Simulation summary

tetragonal TiS (I4$_1$md) was studied in BLYP, where its calculated band-gap energy equals 0.00 eV.
triclinic Au$_2$SnGeAs$_2$ (P1) was studied in r²SCAN (remark: doubtful: so small a gap may close between the k-points), where its calculated band-gap energy equals 0.09 eV.
triclinic AlSeCl$_7$ (P1) (at p = 2 GPa) was studied in r²SCAN0, where its calculated band-gap energy equals 5.04 eV.
orthorhombic TaAu (Pmma) was studied in r²SCAN+SOC, where its calculated band-gap energy equals 0.00 eV.
trigonal Al$_3$GaS$_4$F$_4$ (P3m1) was studied in HSE06+D3, where its calculated band-gap energy equals 4.98 eV.
monoclinic AcZn$_2$PAs$_3$N (Cm) was studied in HISS+SOC, where its calculated band-gap energy equals 1.06 eV.
Within GGA-PBEsol, Ga3Al3B2Sb8 (R3m) is found to have a calculated band-gap energy of 0.00 eV.
Within DD-RSH-CAM, triclinic HgTlAlSeTe$_3$ (P1) is found to have a calculated band-gap energy of 1.22 eV.